Simulation summary

* Cu3Au-type NbIr<sub>3</sub>, indium-for-iridium substitution, 1/24 substitution: DFT-r2SCAN density of states within about 0.4 eV of the Fermi level 0.383 states/eV per atom
* Mo6 Nb1(10-10) surface [R-3, #148], 6.8 Å thick film: DFT-r2SCAN surface energy 3.2 J/m2
* NbAuAl [I4mm], neutral Au vacancy, 27-atom cell: DFT-HSE06 density of states within about 0.4 eV of the Fermi level 0.390 states/eV per atom
* Ag1 Ca3 Mg2 [C2/m, #12]: DFT-PBEsol density of states within about 0.4 eV of the Fermi level 0.780 states/eV per atom